Simulation summary

| compound | space group | system | functional | remark | result | observed |
|---|---|---|---|---|---|---|
| orthorhombic ordered Al0.75In0.25P0.5As0.5 | Pmm2 | - | r²SCAN | - | calculated energy gap 1.67 eV | - |
| Cu3Au-type MnNi3 | - | +2% uniaxial strain along [110] | r²SCAN | - | D_calc 8.510 g/cm3; average distance from each atom to its closest neighbor 2.507 angstrom; shortest center-to-vertex distance in the Mn coordination polyhedron 2.507 angstrom; maximum distance from Mn to its first-shell neighbors 2.559 angstrom; ⟨ε_⊥⟩ -0.524 % | - |
| trigonal InGeCrF6 | P3 | +1.5% uniaxial strain along [11-20] | r²SCAN+rVV10 | doubtful; without LO-TO splitting | highest optical phonon frequency at Γ 573 cm⁻¹ | - |
| tetragonal Pt2NiGa | P4/mmm | - | MACE-MPA-0 (machine-learned potential) | - | V/N 14.0 Å³ per atom | - |
| Ni2CuAg5 | P2/m | - | GGA-PBEsol | - | Voigt-Reuss-Hill Poisson ratio ν_VRH 0.351; longitudinal acoustic velocity (polycrystalline average) 4.469 km/s; transverse wave speed c_T in a polycrystalline solid 2.139 km/s; θ_D from elastic constants 293.8 K | - |
| tetragonal Ba2ZrSnN4 | I-4 | - | PET-OMAD-S (machine-learned potential) | - | elastic constant C44 31.63 GPa; Voigt-Reuss-Hill Poisson ratio ν_VRH 0.369; longitudinal acoustic velocity (polycrystalline average) 4.187 km/s; transverse wave speed c_T in a polycrystalline solid 1.908 km/s; θ_D from elastic constants 240.8 K | - |
| trigonal SrLaAu2P2 | P-3m1 | - | r²SCAN | - | D_calc 8.267 g/cm3; average distance from each atom to its closest neighbor 2.737 angstrom; cell length a 4.295 angstrom; c lattice constant 8.580 angstrom; Au-site bond length averaged over the 3 nearest neighbours 2.482 angstrom | - |
| orthorhombic Cu2HgSnSe2Te2 | Fmm2 | - | optB88-vdW | - | θ_D from elastic constants 174.3 K | - |
| RbNa4CuO2Se | P4/mmm | - | r²SCAN | without LO-TO splitting | highest optical phonon frequency at Γ 663 cm⁻¹ | - |
| tetragonal LaNiGa3 | I-4m2 | - | r²SCAN | - | V/N 18.6 Å³ per atom | - |
| cubic LiScAgAl | F-43m | - | HSE | - | arithmetic mean of the Voigt and Reuss shear moduli 54.07 GPa; Young's modulus E in the Hill approximation 131.9 GPa; elastic constant C11 117.8 GPa; elastic constant C12 59.00 GPa; elastic constant C44 81.26 GPa; Voigt-Reuss-Hill Poisson ratio ν_VRH 0.220 | - |
| Ag3SiF7 | Cm | +4.5% biaxial strain in the (100) plane | GGA-PBEsol | doubtful: a label or description may not fit the structure that was computed | strain-induced change in total energy 8.451 meV/atom; mean biaxial stress (tension positive) 0.894 GPa | - |
| orthorhombic Y2Cu2In | Immm | on the lattice of Y2Ir2In | r²SCAN+D3(BJ) | - | calculated energy gap 0.00 eV | - |
| Z-phase TaCrN | P4/nmm | - | MACE-MPA-0 (machine-learned potential) | - | formation energy per atom -0.81 eV atom⁻¹ | - |
| CaAc2O4 | I4/mmm | - | r²SCAN | without LO-TO splitting | highest optical phonon frequency at Γ 643 cm⁻¹ | - |
| gamma′-Ni3Ga | - | - | PBEsol+SOC | - | net magnetization 0.18 Bohr magnetons per atom | Ni3Ga (Pm-3m): saturation moment per atom 0.122 μB (doped with 1 at.% Fe; printed per Fe atom, magnetization) |